[DFT-LDA] PbCo3 in Cmcm: net magnetic moment μ = 0.96 μB/atom
[r2SCAN meta-GGA] Sn3Zn3Se4Te2 in C2/m: density = 6.163 g/cm3, mean distance to the closest neighbouring atom = 2.717 Å, a-axis lattice constant = 12.80 Å, b-axis lattice constant = 5.921 Å, lattice parameter c = 8.299 Å, β (conventional cell) = 105.7 degrees
[GFN1-xTB (tight binding)] zinc-blende GaN in F-43m, -1.6% uniaxial strain along [110]: strain-induced change in total energy = 1.522 meV atom⁻¹, stress along the uniaxial loading direction (positive for tension) = -2.357 GPa
[PET-MAD-S 1.6 (machine-learned potential)] Sc4SeS4 in C2/m: isotropic shear modulus μ (Hill approximation) = 47.69 GPa, E_VRH = 115.9 GPa, Poisson's ratio (Hill) = 0.215, polycrystalline longitudinal sound velocity = 6.130 km s⁻¹, vt (polycrystal) = 3.694 km s⁻¹, Debye temperature from elastic constants = 444.8 K
[HSE06 hybrid DFT] ScCuSSe in C2/m: computed minimum direct energy gap = 1.862 eV
[DFT (PBEsol)] FeNa2H4 in Fmmm, ↑↑ spin arrangement: net magnetic moment μ = 0.14 μB/atom
[r2SCAN+D3(BJ)] GeH3Cl in Cmc2_1, under an applied pressure of 3 GPa: effective mass of electrons = 0.49 m_e
[r2SCAN meta-GGA] AlZn5Ag2 in Pbam, (010)-plane biaxial strain: +1% (remark: doubtful): strain-induced change in total energy = 0.928 meV atom⁻¹
[SCAN+rVV10] SnSi3 in Pmmn: mean atomic volume = 23.1 Å^3/atom
[DFT-LDA] GeBi2Sb2S7 in P-3m1: bulk elastic modulus = 50 GPa
[mBEEF] In8Rh4Pd2SrBa in P2/m: DOS near EF (about ±0.4 eV) = 0.499 states/eV per atom
[r2SCAN meta-GGA] OsV5Si2 in P-4m2: enthalpy of formation = -0.62 eV/atom